DFT results

* low quartz (silicon(IV) oxide), Ge-S pair (Ge(Si)–S(O)), lowest formation energy configuration for each q: r²SCAN (remark: not checked against measurements) transition level ε(+1/0) measured from the VBM 0.60 eV, pressure coefficient of the (+1/0) charge transition level with respect to the valence band edge 62 meV/GPa, pressure dependence of the (+1/0) level depth below EC, d(EC − ET)/dP 31 meV/GPa
* theta-aluminium oxide, Hf-N pair (Hf(Al)–N(O)), lowest formation energy configuration for each q: HSE06 (remark: not checked against measurements) transition level ε(-1/-2) measured from the VBM 6.29 eV, pressure coefficient of the (-1/-2) charge transition level with respect to the valence band edge 12 meV/GPa, pressure dependence of the (-1/-2) level depth below EC, d(EC − ET)/dP 33 meV/GPa
* ordered Hf0.5Zr0.5O2 (space group P-1), Rh on the Zr site (Rh(Zr)), ordered alloy: DD-RSH-CAM (remark: less sure for a partly filled d or f shell; the carriers may be the host's own; a charge may not be stable) transition level ε(-3/-5) measured from the VBM 6.20 eV, transition level ε(-3/-5) measured down from the CBM 0.33 eV
* β-gallia (space group C2/m), Li-vacancy pair (Li(Ga)–V(O)), 4 O around the Ga site (mean 1.84 Å) and 3 Ga around the O site (mean 1.91 Å), M = 1 μ_B for charge +1, 0 μ_B for charge 0: HISS (remark: this method missed its lab check) transition level ε(+1/0) measured from the VBM 1.59 eV, transition level ε(+1/0) measured down from the CBM 3.80 eV
* GaAs (gallium monoarsenide), Sn-vacancy pair (Sn(Ga)–V(As)), net magnetization 0 μB (q = +2), 1 μB (q = +1): HISS (remark: one charge is never the lowest (negative U); this method missed its lab check) transition level ε(+2/+1) measured from the VBM 0.96 eV, transition level ε(+2/+1) measured down from the CBM 0.76 eV
* ordered GeSe0.25S0.75 (space group P-1), Br on the S site (Br(S)), ordered-alloy cell, site 2i, Ge coordination number 3, mean interatomic distance to these Ge atoms 2.44 Å: r²SCAN+rVV10 with HSE06 band edges (remark: this method missed its lab check) transition level ε(+1/-1) measured from the VBM 1.40 eV, transition level ε(+1/-1) measured down from the CBM 0.22 eV
* ordered AlSb0.125As0.875 (space group F-43m), N interstitial (N(i)), ordered alloy: DD-RSH-CAM (remark: a lower state may be missing; a charge may not be stable; this method missed its lab check) transition level ε(0/-1) measured from the VBM 1.24 eV, transition level ε(0/-1) measured down from the CBM 0.54 eV, transition level ε(-1/-2) measured from the VBM 1.24 eV, transition level ε(-1/-2) measured down from the CBM 0.54 eV, transition level ε(-2/-3) measured from the VBM 1.28 eV, transition level ε(-2/-3) measured down from the CBM 0.50 eV
* orthorhombic antimony(III) selenide, Ag interstitial (Ag(i)): DD-RSH-CAM (remark: a lower state may be missing; less sure for a partly filled d or f shell; this method missed its lab check) transition level ε(+1/-1) measured from the VBM 1.15 eV, transition level ε(+1/-1) measured down from the CBM 0.22 eV
* ScAl7N8 (space group Cm), Bi on Al's site, an ordered alloy, on the 2a site with 4 N neighbours at a mean 1.91 Å: r²SCAN with HSE06 band edges (remark: spin-orbit coupling matters here, and is left out; the host's gap may be too narrow) transition level ε(+2/+1) measured from the VBM 1.68 eV, transition level ε(+2/+1) measured down from the CBM 3.67 eV, transition level ε(+1/0) measured from the VBM 2.33 eV, transition level ε(+1/0) measured down from the CBM 3.01 eV, transition level ε(0/-1) measured from the VBM 4.33 eV, transition level ε(0/-1) measured down from the CBM 1.01 eV
* 4H-carborundum, Ga-O pair (Ga(Si)–O(i)), lowest formation energy configuration for each q: r²SCAN (remark: not checked against measurements) transition level ε(+1/0) measured from the VBM 0.14 eV, pressure coefficient of the (+1/0) charge transition level with respect to the valence band edge 2 meV/GPa, pressure dependence of the (+1/0) level depth below EC, d(EC − ET)/dP 0 meV/GPa
* Sb on Se's site in free-standing monolayer 1T-ZrSe2: r²SCAN+rVV10 (remark: such values missed their lab check) transition level ε(+2/+1) measured from the VBM 0.08 eV, transition level ε(+2/+1) measured down from the CBM 0.76 eV, charge-state transition energy E(+2/+1) on the absolute vacuum scale -5.91 eV, transition level ε(+1/0) measured from the VBM 0.33 eV, transition level ε(+1/0) measured down from the CBM 0.51 eV, charge-state transition energy E(+1/0) on the absolute vacuum scale -5.65 eV
* rutile GeO2 (space group P42/mnm), Cr on Ge's site, in its lowest form at each charge: DD-r²SCAN (remark: not checked against measurements) transition level ε(0/-1) measured from the VBM 1.88 eV, pressure coefficient of the (0/-1) charge transition level with respect to the valence band edge 19 meV/GPa, pressure dependence of the (0/-1) level depth below EC, d(EC − ET)/dP 33 meV/GPa